1. Cu₈Ag (space group No. 139): r2SCAN meta-GGA shear modulus 50 GPa, E 135 GPa
2. BaSr₄Ti₅O₁₅ (space group No. 123): r2SCAN meta-GGA V/N 12.1 Å³/atom
3. FeB-type YNi: r2SCAN meta-GGA incompressibility 82 GPa
4. KBaPS4 (space group Pnma): r2SCAN meta-GGA crystallographic density Dx 2.80 g/cm³, energy above the convex hull of competing phases -13 meV per atom, energy of cohesion 3.98 eV/atom
5. V₄SiC₂ (space group No. 63): r2SCAN meta-GGA ΔEf -0.61 eV/atom
6. sigma-Ni₂P₂O₇: r²SCAN+U+rVV10 shear modulus 76 GPa, E 193 GPa
7. Mg₂SnSiN₄ (space group No. 121): r²SCAN+rVV10 V/N 12.0 Å³/atom
8. CaAl₂O₄ (space group No. 173): HSE06 hybrid DFT computed band gap 5.99 eV
9. SrV₄O₁₀ (space group No. 2): r²SCAN+U incompressibility 100 GPa
10. YCuSn₂ (space group No. 11): r2SCAN meta-GGA V/N 22.9 Å³/atom
11. Ge₂Mo₂O₇ (space group No. 12): r²SCAN+U crystallographic density Dx 5.31 g/cm³, energy above the convex hull of competing phases 55 meV per atom
12. Sc₄GeS₂ (space group No. 63): r2SCAN meta-GGA magnetic moment 0.00 μ_B/atom
13. Ti4ZnBi2 (space group I4/mcm): r²SCAN+rVV10 V/N 20.0 Å³/atom
14. Sc₄TiN₅ (space group No. 139): r2SCAN meta-GGA magnetic moment 0.00 μ_B/atom
15. SrIn₂I₈ (space group No. 97): HSE06 hybrid DFT computed band gap 2.97 eV
16. Ta₅GaB₂ (space group No. 140): r2SCAN meta-GGA shear modulus 156 GPa, E 384 GPa